r2SCAN+rVV10 run on tetragonal (P42/nmc) ZrO2:La with La at a cation-site fraction of 12.5% and compensating V_O at an O-site fraction of 3.12%, film constrained in plane to the (001) net of the polar phase, biaxially strained by +2%, own lowest-energy orientation, alloy modeled by one Zr28La4O62 SQS (remark: the tetragonal cell is distorted, and is tetragonal only on average) finished: effective number of nearest neighbors of La = 7.4, average bond length of La = 2.459 Å, effective number of nearest neighbors of Zr = 6.3, average bond length of Zr = 2.151 Å, effective number of nearest neighbors of O = 3.2, average bond length of O = 2.167 Å
r2SCAN+rVV10 run on polar Pca2₁ ZrO2 with cation-site fractions of 6.25% La and 6.25% Ta, (001) film, 0% epitaxial strain, one Zr28La2Ta2O64 SQS supercell finished: effective number of nearest neighbors of La = 6.9, average bond length of La = 2.376 Å, effective number of nearest neighbors of Zr = 6.7, average bond length of Zr = 2.148 Å, effective number of nearest neighbors of Ta = 6.5, average bond length of Ta = 2.044 Å